First-principles data

When NiCoSi4 (space group P4/mmm, #123) is calculated with vdW-DF, the density of states within about 0.4 eV of the Fermi level is 0.193 states/eV per atom.
When SnGeSi (space group C2/m, #12) is calculated with GGA-PBEsol, the calculated band gap is 0.0 eV.
We ran revTPSS on an ultrathin sheet of Bi2MnTe4 (space group R-3m, #166) (2-layer) and found that its net moment is 0.7 μB per atom.
We ran revPBE+D3(BJ) on a sheet of Sb2OS2 (space group P4/nmm) (2 layers) and found that its calculated smallest direct gap is 0.193 eV.
When the (100) surface plane of Al6CuPt2 (space group I4/mmm, #139) (thickness t = 4.2 Å) is calculated with GGA-PBE, the calculated band gap is 0.0 eV.
We ran GGA-PBEsol on the (10-10) surface of PtAu (space group R-3m) (4.9 Å film) and found that its work function is 5.8 eV.
When the (11-20) surface of LiCaAlF6 (space group P312) (5.0 Å film) is calculated with PBE+D3, the ionization potential is 8.4 eV.
We ran r²SCAN on a neutral hafnium vacancy (V_Hf) in ordered Hf0.5Zr0.5Se1.5Te0.5 (space group P3m1, #156) (calculated in a cell of 24 atoms) and found that its density of states within about 0.4 eV of the Fermi level is 0.195 states/eV per atom.
We ran MEAM (force field) on MnFe5 (space group P2/m) and found that its lowest optical phonon at the zone centre (negative if imaginary) is 108.5 cm⁻¹.
We ran r2SCAN+SOC on W2MoSi6 (space group C2/m) and found that its calculated band gap is 0.0 eV.
We ran revPBE on InCu2ScO4 (space group P-3m1, #164) and found that its calculated widest gap near the Fermi level is 0.671 eV and its calculated gap between filled and empty levels is 0.671 eV.
When the (001) surface of rock-salt RbF (space group Fm-3m) (8.4 Å film) is calculated with PBEsol+D3(BJ), the surface energy is 0.4 J/m².